DFT results

AM05 predicts that Na2Li2ZrSO3 [Cm, no. 8] (remark: doubtful: it includes the strain energy of another functional's geometry) has an alloy formation enthalpy from the C2/m parent compounds Na2Li2ZrO4 and Na2Li2ZrS4 of 27.28 meV per atom.